{"formula": "Cd4SeTe2S", "sg": "Pm, monoclinic", "xc": "PET-OMAD-S (machine-learned potential)", "transverse speed of sound in a polycrystal [km/s]": 1.576, "elastic Debye temperature [K]": 169.8}
{"formula": "GaAl3P2As2", "sg": "Amm2", "xc": "DFT-HSE06", "transverse speed of sound in a polycrystal [km/s]": 3.741, "elastic Debye temperature [K]": 443.6}
{"formula": "Pb3GeSi14C2", "sg": "Pm, monoclinic", "xc": "PET-MAD-S 1.6 (machine-learned potential)", "transverse speed of sound in a polycrystal [km/s]": 3.114, "elastic Debye temperature [K]": 374.6}
{"formula": "SrMg5Se2S4", "sg": "C2", "xc": "PET-OMAD-S (machine-learned potential)", "transverse speed of sound in a polycrystal [km/s]": 3.474, "elastic Debye temperature [K]": 423.7}
{"formula": "Pt3ZnPb2", "sg": "Cmcm", "xc": "DFT-PBEsol", "transverse speed of sound in a polycrystal [km/s]": 1.428, "elastic Debye temperature [K]": 177.8}
{"formula": "Mg5Se3STe", "sg": "Cm", "xc": "PET-OMAD-S (machine-learned potential)", "transverse speed of sound in a polycrystal [km/s]": 3.098, "elastic Debye temperature [K]": 371.6}
{"formula": "Hf6CrSnPb", "sg": "P-6, hexagonal", "xc": "PET-OMat-S (machine-learned potential)", "transverse speed of sound in a polycrystal [km/s]": 1.883, "elastic Debye temperature [K]": 225.5}
{"formula": "Nb3V2W3", "sg": "Cmmm, orthorhombic", "xc": "MACE-MPA-0 (machine-learned potential)", "transverse speed of sound in a polycrystal [km/s]": 2.415, "elastic Debye temperature [K]": 319.5}
{"formula": "ordered CuI0.25Cl0.75", "sg": "P-43m, cubic", "xc": "SevenNet-0 (machine-learned potential)", "transverse speed of sound in a polycrystal [km/s]": 1.472, "elastic Debye temperature [K]": 178.1}
{"formula": "Sr4MgZnSb4", "sg": "Cm, monoclinic", "xc": "PET-MAD-S 1.6+D3(BJ) (machine-learned potential)", "transverse speed of sound in a polycrystal [km/s]": 2.159, "elastic Debye temperature [K]": 223.8}
{"formula": "Y2Sc2Sb3Te", "sg": "Cmmm, orthorhombic", "xc": "PET-OMat-S (machine-learned potential)", "transverse speed of sound in a polycrystal [km/s]": 2.402, "elastic Debye temperature [K]": 262.5}
{"formula": "Fe2CuCo2Pt4", "sg": "C2/m, monoclinic", "xc": "EAM (force field)", "transverse speed of sound in a polycrystal [km/s]": 1.810, "elastic Debye temperature [K]": 261.9}
{"formula": "Nb6Zr2VCr3", "sg": "Cmmm, orthorhombic", "xc": "MACE-MPA-0 (machine-learned potential)", "transverse speed of sound in a polycrystal [km/s]": 1.478, "elastic Debye temperature [K]": 195.1}
{"formula": "AgCuAlGaSe4", "sg": "Pm, monoclinic", "xc": "PET-MAD-S 1.6 (machine-learned potential)", "transverse speed of sound in a polycrystal [km/s]": 2.067, "elastic Debye temperature [K]": 242.1}
{"formula": "Hf3Zr3In8", "sg": "Amm2", "xc": "PET-MAD-S 1.6 (machine-learned potential)", "transverse speed of sound in a polycrystal [km/s]": 2.302, "elastic Debye temperature [K]": 266.2}
{"formula": "Sc6Cu4AlIn", "sg": "I4/mmm", "xc": "PET-OMat-S (machine-learned potential)", "transverse speed of sound in a polycrystal [km/s]": 2.726, "elastic Debye temperature [K]": 342.7}
{"formula": "Hf2ZrTiO2", "sg": "C2/m, monoclinic", "xc": "MACE-MPA-0 (machine-learned potential)", "transverse speed of sound in a polycrystal [km/s]": 2.682, "elastic Debye temperature [K]": 363.3}
{"formula": "Zr2FePtSbAs", "sg": "Cc, monoclinic", "xc": "MACE-MPA-0 (machine-learned potential)", "transverse speed of sound in a polycrystal [km/s]": 2.452, "elastic Debye temperature [K]": 306.4}
{"formula": "Be4SiC3N8", "sg": "C2, monoclinic", "xc": "PET-OMAD-S+D3(BJ) (machine-learned potential)", "transverse speed of sound in a polycrystal [km/s]": 8.477, "elastic Debye temperature [K]": 1484}
{"formula": "Hf2ZrTi7Zn10", "sg": "I4mm", "xc": "DFT-PBEsol", "transverse speed of sound in a polycrystal [km/s]": 2.675, "elastic Debye temperature [K]": 356.0}
{"formula": "Nb5WGa2", "sg": "P-4m2, tetragonal", "xc": "SevenNet-l3i5 (machine-learned potential)", "transverse speed of sound in a polycrystal [km/s]": 2.604, "elastic Debye temperature [K]": 337.8}
{"formula": "Zr4Pt4SnGeSi2", "sg": "Pm, monoclinic", "xc": "MACE-MPA-0 (machine-learned potential)", "transverse speed of sound in a polycrystal [km/s]": 2.447, "elastic Debye temperature [K]": 301.5}
{"formula": "Zr3Ta3SiGe2", "sg": "P-6, hexagonal", "xc": "PET-OMAD-S (machine-learned potential)", "transverse speed of sound in a polycrystal [km/s]": 2.608, "elastic Debye temperature [K]": 331.7}
{"formula": "Sr3CaCu2Sb2", "sg": "P-4m2", "xc": "DFT-r2SCAN", "transverse speed of sound in a polycrystal [km/s]": 2.201, "elastic Debye temperature [K]": 236.8}
{"formula": "Ir4BiAs3S4", "sg": "R3, rhombohedral", "xc": "PET-OMAD-S (machine-learned potential)", "transverse speed of sound in a polycrystal [km/s]": 2.957, "elastic Debye temperature [K]": 380.5}
{"formula": "V2WSi3Ge3", "sg": "C2, monoclinic", "xc": "MACE-MPA-0 (machine-learned potential)", "transverse speed of sound in a polycrystal [km/s]": 4.130, "elastic Debye temperature [K]": 567.9}
{"formula": "Mo2WMn6Si3", "sg": "C2/m", "xc": "DFT-r2SCAN", "transverse speed of sound in a polycrystal [km/s]": 4.030, "elastic Debye temperature [K]": 585.4}
{"formula": "Ca2Co2BC", "sg": "Imma, orthorhombic", "xc": "SevenNet-0 (machine-learned potential)", "transverse speed of sound in a polycrystal [km/s]": 2.553, "elastic Debye temperature [K]": 329.0}
{"formula": "Y6Ni3PtAg6", "sg": "P-6, hexagonal", "xc": "SevenNet-0 (machine-learned potential)", "transverse speed of sound in a polycrystal [km/s]": 1.476, "elastic Debye temperature [K]": 180.0}
{"formula": "RbKGe2H6", "sg": "Pm, monoclinic", "xc": "DFT-r2SCAN", "transverse speed of sound in a polycrystal [km/s]": 1.709, "elastic Debye temperature [K]": 215.9}
{"formula": "Co4Cu3", "sg": "R-3m, rhombohedral", "xc": "DFT-PBEsol", "transverse speed of sound in a polycrystal [km/s]": 3.113, "elastic Debye temperature [K]": 468.6}
{"formula": "Hf4Ta2NbC7", "sg": "C2/m, monoclinic", "xc": "PET-MAD-S 1.6 (machine-learned potential)", "transverse speed of sound in a polycrystal [km/s]": 3.629, "elastic Debye temperature [K]": 524.8}